Calculated properties

HfZrSi<sub>2</sub>C<sub>4</sub> (#156) by SCAN+rVV10 -> volume 13.1 Å³/atom
(110) Zn<sub>2</sub>CdS<sub>3</sub> surface (#36), 11.7 Å thick film by DFT-LDA -> ionization potential 6.10 eV
CdSnS<sub>2</sub> (#186) by r²SCAN+SOC (remark: doubtful: it includes the strain energy of another functional's geometry) -> formation energy -0.53 eV/atom
(100) K<sub>2</sub>LaReN<sub>4</sub> surface (#82), 12.1 Å thick film by r2SCAN meta-GGA -> ionization potential 4.13 eV
In<sub>6</sub>P<sub>5</sub>As (#6) by r2SCAN meta-GGA -> lattice constant a 7.273 Å, lattice constant b 4.199 Å, lattice constant c 10.29 Å
(110) Co<sub>4</sub>CuAl<sub>5</sub> surface (#123), 8.0 Å thick film by r2SCAN meta-GGA -> work function 4.87 eV
C15 GdNi<sub>2</sub>, V<sub>Ni</sub><sup>0</sup>, 24-atom simulation cell by r2SCAN meta-GGA -> density of states within about 0.4 eV of the Fermi level 0.654 states/eV per atom, spin polarisation near the Fermi level 22.20 %, net spin moment of the cell 57.04 μB, largest spin moment on one atom 7.215 μB
Ru2IrCo (P-6m2) by TM -> density of states within about 0.4 eV of the Fermi level 1.033 states/eV per atom, spin polarisation near the Fermi level -0.78 %, largest spin moment on one atom 1.097 μB
(110) Mg<sub>4</sub>MnPd<sub>5</sub> surface (#123), 8.5 Å thick film by r2SCAN meta-GGA (remark: not the ground state) -> spin polarisation near the Fermi level -9.15 %, largest spin moment on one atom 4.425 μB
Rb<sub>2</sub>NaRhBr<sub>6</sub>, slab model of the (10-10) surface, slab thickness of about 13 Å, surface indexed in the ordered cell by DFT (PBEsol) -> lattice constant a 7.034 Å, lattice constant b 7.314 Å, mean distance to the nearest neighbour 2.714 Å, height between the outermost atoms 10.45 Å
Pd<sub>8</sub>Ga<sub>2</sub>Ge (#71) by HSE06 hybrid DFT (remark: doubtful: it includes the strain energy of another functional's geometry) -> formation energy -0.63 eV/atom
NaLiTiF<sub>6</sub> (#149) by LDA (VWN) -> computed band gap 4.83 eV